## monoclinic HfO2 (P21/c), Lu on Hf's site next to S on O's site, charge +1, on the O site with 3 Hf at 2.04 to 2.14 Å, atom: Lu with 6 O at 2.09 to 2.28 Å and 1 S at 2.69 Å, part of the defect
r²SCAN results
Bader charge of Lu (ground state): 2.17 e